DFT-HSE06 predicts that monoclinic Na3TaO4 (space group P2/c, No. 13) has a computed band gap of 6.3 eV.